First-principles data

According to r2SCAN+rVV10, monoclinic Ag1 Cr1 Te4 [P2/m, monoclinic] has a formation energy of -0.19 eV/atom.
At the r2SCAN+U level, Cr3B7O13F [F-43c] shows a zz component of the Cr electric-field-gradient tensor in its principal axis system of -1.78 ×10²¹ V/m², an electric field gradient asymmetry η at the chromium nucleus of 0.00, a magnitude of the Cr quadrupole coupling constant of 6.47 MHz, a max. NQR freq. (Cr) of 3.23 MHz, a zz component of the F electric-field-gradient tensor in its principal axis system of 0.115 ×10²¹ V/m² and an electric field gradient asymmetry η at the fluorine nucleus of 0.00.
At the DFT (r2SCAN) level, monoclinic Ag1 Na3 Pu2 S6 [C2/m, monoclinic] shows a hole effective mass along [010] of 0.99 m_e, an effective mass of holes at 6° to the a-axis of 1.5 m_e and a mh at 6° to the (001) plane normal of 5.5 m_e.
According to DFT (r2SCAN), tetragonal B2 Fe1 Rh1 Ru4 Sc2 [P4/mbm, tetragonal] has a ⟨V_Bader⟩(Sc) of 9.6 Å3, a ⟨V_Bader⟩(Fe) of 11.1 Å3, a ⟨V_Bader⟩(Ru) of 17.1 Å3, a ⟨V_Bader⟩(Rh) of 15.5 Å3 and a ⟨V_Bader⟩(B) of 7.6 Å3.